Computed values

FeLaO₃ (Imma), sulfur at the oxygen position (S_O) (5-fold site), doped with 4.17% sulfur
functional: DFT-r2SCAN
length of lattice vector a: 5.515 Å
cell length b: 7.975 Å
c lattice constant: 5.586 Å
mean dopant-site bond length (CN = 2): 2.207 Å
ΔV_atom/V_atom: 0.509 %

AlAu₅Mg₄ (P4/mmm)
functional: DFT-r2SCAN
length of lattice vector a: 3.249 Å
c lattice constant: 16.28 Å
volumetric mass density: 10.71 g/cm3
average nearest-neighbor distance: 2.797 Å
minimum atomic pair distance r_min: 2.737 Å

AlIn₅P₆ (C2)
functional: DFT-r2SCAN
length of lattice vector a: 13.03 Å
cell length b: 5.832 Å
c lattice constant: 8.245 Å

Cu₂GeSSe₂ (Cm)
functional: DFT-r2SCAN
length of lattice vector a: 6.659 Å
cell length b: 11.58 Å
c lattice constant: 6.351 Å